* CaSn2P2 (R-3m): rev-vdW-DF2 mean atomic volume 24.6 Å3/atom